{"formula": "orthorhombic AsBaLa", "sg": "Fmmm", "xc": "HSE06", "DOS near EF (about ±0.4 eV) [states/eV per atom]": 0.717}
{"formula": "tetragonal PPt₅Sn", "sg": "P4/mmm", "case": "Pt-site Ni (11-fold site), substitution level 1/20", "xc": "PBEsol", "DOS near EF (about ±0.4 eV) [states/eV per atom]": 0.378}
{"formula": "Ti2Al", "sg": "P63/mmc", "case": "neutral Ti vacancy (14-fold site), 36-atom cell", "xc": "PBEsol", "DOS near EF (about ±0.4 eV) [states/eV per atom]": 1.052}
{"formula": "ZrAgZnSn", "sg": "Pmmm", "case": "Cd substituting for Sn, 1 in 8", "xc": "BEEF-vdW", "DOS near EF (about ±0.4 eV) [states/eV per atom]": 0.419}
{"formula": "rhombohedral CaCo₉Mg₂", "sg": "R3̄m", "xc": "PBEsol", "DOS near EF (about ±0.4 eV) [states/eV per atom]": 1.189, "near-EF spin polarization [%]": -64.88, "maximum spin magnetic moment on a single atom [μB]": 1.680}
{"formula": "monoclinic Al₃GaN₃P", "sg": "Cm", "xc": "r²SCAN", "DOS near EF (about ±0.4 eV) [states/eV per atom]": 0.087}
{"formula": "Ni2In3", "sg": "P-3m1", "case": "Zr substituting for In (11-fold site), 1 in 27", "xc": "r²SCAN", "DOS near EF (about ±0.4 eV) [states/eV per atom]": 0.344}
{"formula": "HfNi4Ga3", "sg": "P4/mmm", "xc": "PBEsol", "DOS near EF (about ±0.4 eV) [states/eV per atom]": 0.531}
{"formula": "Ag2GaGeTe4", "sg": "I-4", "case": "Zn substituting for Ga, 1 in 4", "xc": "PBEsol", "DOS near EF (about ±0.4 eV) [states/eV per atom]": 0.306}
{"formula": "rhombohedral CN₃Y₈", "sg": "R3̄m", "case": "neutral C vacancy defect, cell size N_atoms = 48", "xc": "optB88-vdW", "DOS near EF (about ±0.4 eV) [states/eV per atom]": 0.855}
{"formula": "Mg4Pt2PdAu", "sg": "R-3m", "case": "neutral Au vacancy, 32-atom cell", "xc": "HSE12s", "DOS near EF (about ±0.4 eV) [states/eV per atom]": 0.278}
{"formula": "CoIrAl2O8", "sg": "Immm", "xc": "LDA+U", "DOS near EF (about ±0.4 eV) [states/eV per atom]": 0.347, "near-EF spin polarization [%]": -9.58, "maximum spin magnetic moment on a single atom [μB]": 0.785}